First-principles data

When the reaction Ru(C6H6)(tmm)* + O* → Ru(CH2C(CH)CH2)(C6H6)* + OH* on Ru(0001) precovered with 10.1 O per nm² (1.59 nm² cell, tmm: trimethylenemethane) is calculated with rev-vdW-DF2 (remark: this method missed its lab check on clean surfaces' barriers; the clean surface's cell may differ in width), the transition-state energy relative to that on the clean surface, both referenced to the gas phase is 1.03 eV.
We ran r2SCAN+rVV10 on an isolated slab of 5 cation layers cleaved from bulk Fm-3m fluorite CeO2 parallel to (111) (2 N substituted for 3 O, 1× per 51 Å² surface cell on each side) (remark: not checked against measurements) and found that its bond length averaged over cation layer 1 as counted from each of the two surfaces is 2.284 Å, its bond length averaged over cation layer 2 as counted from each of the two surfaces is 2.365 Å and its bond length averaged over cation layer 3 as counted from each of the two surfaces is 2.350 Å.
When an O atom (in C5O5W; bonded to C; one of 5 alike) of the adsorbed product of the step W(CO)6 → W(CO)5* + CO* on bare Cu(111) (coverage 1.14 per nm²) is calculated with PBEsol ΔSCF on r2SCAN+rVV10 geometries (remark: its lab check passed, but had no case like this; the product may have lower forms), the O 1s core-level binding energy (CLBE, Fermi-level reference, aligned to one measured peak) is 532.30 eV.
When one NO molecule in porous organosilica glass (SiCOH) with Me/Si = 2/3 (simulation cell: Si27C18O45H54) (lowest-energy site in one cell, centered 2.9 Å from the nearest atom of the pristine glass, shortest contact O–H 2.90 Å) is calculated with r2SCAN on r2SCAN+rVV10 geometries (remark: not checked against measurements; the glass is a bond-switching model; the search can miss sites where the gas takes an electron or reacts), the gas insertion energy E_ins (w.r.t. the free gas, negative for binding) is -0.10 eV.
When InSb (F-43m) with Al on 3.12% of the In sites (4.5×10²⁰ cm⁻³) (periodic array of neutral dopants, at the undoped r2SCAN+rVV10 lattice, no spin-orbit coupling) is calculated with r2SCAN (remark: not checked against measurements), the impurity potential seen by electrons 0.74 eV from E_C at a crystal momentum transfer of 0.83 Å⁻¹ (rms matrix element × V_cell) is 32 eV Å³.
We ran rev-vdW-DF2//r2SCAN+rVV10 on the ligand transfer F* + Ga(NMe2)3 → NMe2* + GaF(NMe2)2, which hands NMe2 to a top Mg atom (originally bonded to 5 F) on (110) surface of MgF2 (lateral cell area of 1.58 nm²) (remark: not checked against measurements) and found that its reactant adsorption energy before reaction (negative means binding) is -1.87 eV, its overall reaction energy, separated reactants to separated products is 1.74 eV, its reaction energy with products still adsorbed, relative to the separated reactants is -0.13 eV and its ΔE_des of the gaseous product is 1.87 eV.
When an ordered monolayer of the carboxylic acid C7HF5O2 (R-COOH → RCOO* + ½ H2, R = pentafluorophenyl) on bare Ir(111) (3.14 molecules per nm², 2 per cell) is calculated with rev-vdW-DF2 (remark: not checked against measurements), the work function of the bare surface is 5.79 eV.
We ran HSE06 on Ir in an interstitial position in 4H-carborundum (4H polytype, charge +2, spin 1/2, about Cs symmetry, nucleus: Ir with 6 C at 2.17 to 2.36 Å and 5 Si at 2.18 to 2.63 Å, part of the defect and with the most spin) (remark: transition-metal guests' couplings missed their lab check; this charge is never the stable one; sensitive to the k-mesh; much of the isotropic part may be the PAW potential's error; the PAW potential made test molecules' isotropic parts too large; the orbital term is left out, and may be large; the isotropic part lacks core polarization; in a test radical the isotropic part was over 25% off the all-electron value) and found that its ¹⁹³Ir A-tensor principal component of least magnitude is -16.9 MHz, its principal value of A(¹⁹³Ir) of intermediate magnitude is -61.6 MHz and its principal value of A(¹⁹³Ir) with the largest magnitude is -63.1 MHz.
When the Mo/o-Hf0.5Zr0.5O2/Mo stack in short circuit ((001)-oriented Pca2_1 film, (110)-oriented metal) (bcc molybdenum constrained to the film's in-plane cell, ordered alloy 8 cationic layers thick, one domain, sharp interfaces, 1/2 surplus nitrogen per outer-layer cation on the top-electrode side, polarization defined against cubic fluorite and pointing to that side) is calculated with RPBE on r2SCAN+rVV10 geometries (remark: not checked against measurements), the change in conduction band offset at the top electrode relative to the stoichiometric interface is 0.21 eV.
We ran optB86b-vdW on r2SCAN geometries on Sc impurity in rhodium aluminide in Pm-3m, cubic (Δμ_i ≤ 0 and vacancy E_f ≥ 0 as the only bounds on the rich limits, no limits from other compounds) (remark: the same calculation in r2SCAN missed its lab check; may not be converged with the cell's size; this route is in doubt) and found that its Rh-rich equilibrium activation enthalpy of diffusion via V_Rh, with its most stable site as the zero of energy is 9.26 eV and its equilibrium activation energy for diffusion by the Rh vacancy mechanism, relative to its most stable site (Al-rich limit) is 4.06 eV.
We ran r2SCAN on a Ga atom (neighbours O at 1.82, 1.84, 1.85 and 1.88 Å; nearest metal Zn at 2.84 Å; 3.35 Å from the defect) at an O vacancy (charge +2; the missing O was bonded to 1 Ga and 3 Zn; nearest metals Zn at 2.2 Å, Ga at 2.3 Å, Zn at 2.5 Å, Zn at 2.6 Å and Ga at 3.1 Å) in amorphous In-Ga-Zn oxide (In:Ga:Zn = 1:3:6) (remark: such values missed their lab check; a learned potential made the glass; includes a lasting rearrangement of the glass) and found that its ⁷¹Ga C_Q is 18.0 MHz and its quadrupolar asymmetry parameter η_Q is 0.74.
We ran PBEsol on Ce-doped antipolar orthorhombic Pbca ZrO2 with 12.5% of the cation sites occupied by Ce (polar-phase (111) in-plane lattice, ε_∥ = +2%, this phase in its lowest-energy epitaxial orientation, single quasirandom Zr28Ce4O64 supercell) (remark: not checked against measurements) and found that its shortest pseudocubic lattice parameter is 5.135 Å, its b_pc (a_pc ≤ b_pc ≤ c_pc) is 5.163 Å and its longest pseudocubic axis is 5.323 Å.